{"compound": "strontium monofluorophosphate", "space_group": "#14", "system": "(001) face, 6.9 Å thick film", "method": "PBEsol", "surface energy [J/m²]": 0.3}
{"compound": "BaSc2Se4O12", "space_group": "#2", "system": "neutral interstitial Sc, 38-atom simulation cell", "method": "r2SCAN", "theoretical widest gap near the Fermi level [eV]": 1.132, "theoretical gap between filled and empty levels [eV]": 0.644}